DFT results

| crystal | symmetry | method | result |
|---|---|---|---|
| AlPdLi<sub>2</sub> | F-43m | AM05 | B<sub>0</sub> 74 GPa |
| Al<sub>3</sub>Mn<sub>4</sub>Ta | P4/mmm | HSE06 | density of electronic states g(E) within roughly 0.2 eV on either side of the Fermi level 0.325 states/eV per atom; spin polarization near the Fermi level -20.85 %; largest on-site spin moment 4.050 μB |
| MgCr5Se8 | F-43m | LDA | density of electronic states g(E) within roughly 0.4 eV on either side of the Fermi level 0.338 states/eV per atom; spin polarization near the Fermi level 80.03 %; largest on-site spin moment 3.295 μB |
| Fe<sub>2</sub>P<sub>2</sub>N<sub>3</sub>Br<sub>3</sub> | P1 | TPSSh | largest on-site spin moment 3.418 μB |